According to DD-PBE0 on r²SCAN geometries, Rh interstitial in a-La2O3 (mean over cells' lowest sites) (remark: not checked against measurements; a learned potential made the glass) has an E(+2/+3) - E_VBM of 1.65 eV, an E(+1/+2) - E_VBM of 2.29 eV and an E(−1/+1) - E_VBM of 3.42 eV. According to HSE06 on r²SCAN+rVV10 geometries, antipolar orthorhombic (Pbca) ZrO2 with Tm on 12.5% of the cation sites and compensating vacancies on 3.12% of the O sites (stress-free, one quasi-random Zr28Tm4O62 cell) (remark: not checked against measurements) has an energy difference from the polar Pca2_1 phase, E − E(Pca2_1) of -7.0 meV per formula unit. At the r²SCAN+rVV10 on rev-vdW-DF2 geometries level, an ordered monolayer of the carboxylic acid C12H24O3 (R-COOH → RCOO* + ½ H2, R = 11-hydroxyundecyl) on pristine (111) facet of Ni (3.85 molecules per nm², 1 per cell) (remark: not checked against measurements) shows a monolayer formation energy per molecule from the uncoated substrate and the vapor (negative values favorable) of -2.15 eV and a bare-surface work function Φ0 of 5.00 eV. At the transition-state theory on r²SCAN+rVV10 level, one H2O molecule in LaAlO3 in the amorphous state (at one cell's bottleneck, centred 1.14 Å from the nearest atom of the undisturbed glass, closest contact H to O 1.40 Å) (remark: not checked against measurements; a learned potential made the glass; bonds of the glass change; may hold only below about 10^-5 Pa; for the intact gas, which may also react with the glass; the gas reacts beyond the saddle; one of the path's saddles is unconfirmed, so the barrier may be too low; a lower path may be missing; uncertain by an order of magnitude or more; a real film may be far more permeable) shows a log₁₀[P/(mol m⁻¹ s⁻¹ Pa⁻¹)] (that cell, dilute gas, 25 °C) of -43.0. At the PBEsol on r²SCAN geometries level, La on Rh's site in RhAl (space group Pm-3m) (rich limits set by the pure elements or spontaneous vacancies, ignoring other compounds) (remark: not checked against measurements; may not be converged with the cell's size) shows a La impurity formation energy in the Rh-rich limit, referenced to bulk La of 5.98 eV and a La impurity formation energy in the Al-rich limit, referenced to bulk La of 4.04 eV. At the r²SCAN-D4//ωB97X-D3(BJ) level, the gas-phase abstraction Ti(CH3)2Cp2 + CH3 → Ti(CH2)(CH3)Cp2 + CH4 (remark: the same calculation in ωB97M-V missed its lab check on activation energies) shows a ΔH‡(298 K) relative to separated reactants on the doublet surface of 21.8 kJ/mol. At the HSE level, Si on Hf's site near the interface of monoclinic HfO2(001) on amorphous SiO2 (5.8 Å into the monoclinic HfO2 from interface 1, at a site bonded to 7 O, Fermi level at the VBM of monoclinic HfO2, against Si and hcp Hf) (remark: one site in one model; a hybrid's energy for a metal is a doubtful reference; not checked against measurements) shows a formation energy for a defect charge of 0 of 4.55 eV, a formation energy for a defect charge of -1 of 9.48 eV and a formation energy for a defect charge of -2 of 14.42 eV. At the GGA-PBEsol level, the band of the antisymmetric deformation of CH3 bonded to Ru and Si (the lower in wavenumber of 2 such; 2 modes per cell) at the reacting site before the step SiMe3* → SiMe2* + Me* (earlier: SiMe3(NMe2) dissociates at its bond to NMe2) on pristine Ru(0001) slab (1.0 nm² cell) (remark: not checked against measurements) shows an IR band intensity per simulation cell (electric field along the surface normal) of 0.0 km/mol. At the r²SCAN+rVV10 level, a single Mn adatom on Cu(110) under 1.5% of biaxial tension shows a minimum adatom–Cu distance at the TS of the lowest-barrier hop of 2.39 angstrom, an adatom height at the transition state of the easiest hop, relative to the clean surface's outermost atom of 1.23 angstrom, a net Bader charge at the saddle point of the lowest-energy hopping path of 0.61 e and an absolute Hirshfeld spin moment of the adatom at the saddle point of the easiest hop of 4.66 μB. At the r²SCAN on HSE06 geometries level, Ag on the Hf site (AgHf) in monoclinic HfO2 (space group P21/c) (charge +2, spin 1/2, about C1 symmetry, nucleus: Ag with 6 O at 1.95 to 2.10 Å, part of the defect, 2.84 Å from the atom with the most spin) shows a spin-up minus spin-down electron count in the atom's Voronoi cell of -0.003 electrons. At the r²SCAN level, an O atom (bonded to 4 In; 3.80 Å from the defect) at an O vacancy (charge 0; the missing O was bonded to 2 In and 1 Ga; nearest metals Ga at 1.6 Å, In at 1.9 Å, In at 2.6 Å, Ga at 3.1 Å and In at 3.6 Å) in amorphous In-Ga-O with In:Ga = 2:1 (remark: such values missed their lab check; a learned potential made the glass) shows a ¹⁷O C_Q of 3.89 MHz and a quadrupolar asymmetry parameter ηQ of 0.33. According to r²SCAN+rVV10, a C atom (bonded to H and 2 C; C-C 1.38 to 1.39 Å; one of 2 alike) of intact adsorbed pyridine on pristine GaN (10-10) facet (coverage 1.01 per nm²) has a bond distance R(C–H) of 1.08 angstrom and a vertical distance above the highest heavy atom of the adsorbate-free surface of 3.9 angstrom. At the transition-state theory with Eckart tunneling on ωB97M-V//ωB97X-D3(BJ) level, Al(CH3CH(CH3)O)(CH3)2(g) + CH3OH(g) → Al(CH3O)(CH3)2(g) + CH3CH(CH3)OH(g) (remark: this method missed its lab check on rates; overstated, as the saddle lies below the reactants) shows a base-10 logarithm of the limiting high-pressure rate constant k∞ in cm³ molecule⁻¹ s⁻¹ at 100 °C of -9.6, a base-10 logarithm of the limiting high-pressure rate constant k∞ in cm³ molecule⁻¹ s⁻¹ at 200 °C of -9.6, a base-10 logarithm of the limiting high-pressure rate constant k∞ in cm³ molecule⁻¹ s⁻¹ at 300 °C of -10.0 and a base-10 logarithm of the limiting high-pressure rate constant k∞ in cm³ molecule⁻¹ s⁻¹ at 400 °C of -10.6. According to PBEsol on HSE06 geometries, a Cd–Cd defect pair (CdGa–CdGa) in zinc-blende GaP (space group F-43m) (charge -1, spin 1/2, about C2v symmetry, nucleus: P with 3 Ga at 2.33 to 2.35 Å and 1 Cd at 2.53 Å, 3.92 Å from the atom with the most spin, mean of 2 alike) (remark: the isotropic part lacks core polarization; in a test radical the isotropic part was over 25% off the all-electron value) has an isotropic hfcc a(³¹P) of 57.1 MHz and a ³¹P dipolar HFC A_dip (A∥ = A_iso + 2A_dip) of 39.6 MHz. According to r²SCAN+rVV10, the reaction Si3H8(g) → SiH(SiH3)2* + H* (dissociative adsorption; SiH(SiH3)2 goes to the Ge atom and H to the Sn atom) at the two atoms of one dimer (bare Ge and bare Sn) on otherwise H-covered Ge(001)-2×1 (2.56 nm² cell) (remark: not checked against measurements) has an E_ads of the unreacted molecule (negative = bound) of -0.61 eV and an energy of reaction, from isolated reactants to product of -1.67 eV. At the HSE06-D3(BJ)//r²SCAN+rVV10 level, the reaction Pd(CH3CN)* + 2 Cl* → Pd vacancy + PdCl2(CH3CN)(g) at a top Pd atom (originally bonded to 4 Cl) on α-PdCl2(110) (1.55 nm² cell) (remark: not checked against measurements; a state may be metastable) shows a desorption energy of the etching product of 4.26 eV. According to r²SCAN, carbon interstitial near the interface of nitrided SiO2 on polar 4H-SiC surfaces (5.4 Å into the 4H-SiC from interface 2, the C face, (000-1), of 4H-SiC against nitrided SiO2, bonded to 1 C + 2 Si at charge +2, bonded to 4 Si at charge -2) (remark: one site in one model; the defect moves or rebonds away from this site; its depth differs with its charge; the same calculation in HSE06 missed its lab check) has an effective correlation energy U_eff at charge state -1 of 0.19 eV. At the r²SCAN with a full core hole level, an O atom (neighbours In at 2.03 Å (which has 5 O), In at 2.11 Å (5 O), In at 2.19 Å (4 O); 2.59 Å from the defect) at an O vacancy (charge +2; the missing O was bonded to 3 In; nearest metals In at 2.3 Å, In at 2.5 Å, In at 2.8 Å, In at 3.0 Å and In at 3.1 Å) in amorphous InGaZnO_x (In/Ga/Zn molar ratio 4/1/1) (remark: such values missed their lab check; a learned potential made the glass) shows an O K-edge XAS onset shift vs. the same atom in the defect-free structure of -0.06 eV and an O K-edge absorption centroid shift relative to the same atom without the defect of -0.29 eV. At the ωB97X-D3(BJ) level, WH3Cl3 + H2 → WH4Cl2 + HCl (gas-phase protonolysis) shows an entropy of the singlet transition state relative to the separated reactants at 298 K and 1 bar of -109.3 J/(mol K) and a ZPE correction to the singlet barrier height measured from the isolated reactants of 9.4 kJ/mol. At the optB88-vdW//rev-vdW-DF2 level, the reaction MoO2(acac)2* → MoO2(CH3C(O)CC(CH3)O)(acac)* + H* on Mo(110) precovered with 24.0 B per nm² (1.75 nm² cell, acac: acetylacetonate) (remark: the same calculation in rev-vdW-DF2 missed its lab check on clean surfaces' barriers; the barrier may be too high, as the path starts above the reactants' lowest state; the search may have missed a lower arrangement of the layer) shows a transition-state energy relative to the gas-phase reactant of -1.25 eV. According to PBE0-D3(BJ)//ωB97X-D3(BJ), the gas-phase protolysis CrO2Cl2 + CH3CH(CH3)OH → CrO2(CH3CH(CH3)O)Cl + HCl (remark: the same calculation in ωB97M-V missed its lab check on transition metals' reaction enthalpies) has a H(products) − H(reactants) at 298 K of -11.6 kJ/mol. According to r²SCAN-D4/SMD//B3LYP-D4, Si–N bond cleavage in Si(NH2)2(OH)-N(SiH3)2 (a silicon nitride cluster model) by HF2⁻ with NH4⁺ in aqueous solution (3 further explicit waters, etchant at 1 mol/L, its parts already together, associative path) (remark: this method missed its lab check) has a ΔG(separated reactants → reactant complex) at 25 °C of -3.9 kJ/mol, an activation free energy from the separated reactants to the first transition state (Si–F bond formation) at 25 °C of 24.4 kJ/mol, a ΔG for forming the first intermediate, an adduct, from the separate reactants at 25 °C of -31.1 kJ/mol, a free energy at 25 °C of the second activated complex (2 hydrogen transfers) relative to the sum of the individual reactant free energies of 0.7 kJ/mol, a free energy of intermediate 2 (an adduct) with respect to the isolated reactants at 25 °C of -30.8 kJ/mol and a Gibbs free energy of TS3 (Si-F bond formation) relative to the separated reactants at 25 °C of 13.7 kJ/mol. According to ωB97M-V//r²SCAN+rVV10, the ligand transfer F* + In(CH3)3 → CH3* + InF(CH3)2, which hands CH3 to a top Al atom (originally bonded to 4 F and 2 O) on AlOF (amorphous) (1.39 nm² cell) (remark: not checked against measurements; one site of one small amorphous model; the starting site has a lower form) has a lowest bound-state energy found, referenced to the separated reactants of -1.96 eV and an energy change from the most tightly bound state found to the separated products of 2.96 eV. According to r²SCAN, a Ga atom (neighbours O at 1.92, 1.95, 2.06 and 2.09 Å; H at 1.54 Å; nearest metal Ga at 3.02 Å; 1.54 Å from the defect) at an O vacancy holding one H (charge -1; as H on metal; the missing O was bonded to 3 Ga; nearest metals Ga at 1.6 Å, Ga at 1.7 Å, Ga at 2.1 Å, Ga at 3.2 Å and Ga at 3.6 Å) in amorphous Ga-Zn-O with Ga:Zn = 5:1 (remark: such values missed their lab check; a learned potential made the glass; metals trap two of the electrons; the sign means little, as η is near 1) has a C_Q(⁷¹Ga) of 21.8 MHz and a quadrupolar asymmetry parameter ηQ of 0.98.